DFT results

Within r2SCAN, an As interstitial (As_i) in Mg5Pr in P6/mmm (remark: 4f moments left out) is found to have a volume that one added As atom takes up of 9.0 Å³ and a change of the cell's net moment with one As atom added of 0.00 μB.
An As interstitial (As_i) in RhSr2O3 in Immm was studied in r2SCAN, where its volume that one added As atom takes up equals 23.3 Å³ and its change of the cell's net moment with one As atom added equals 9 μB.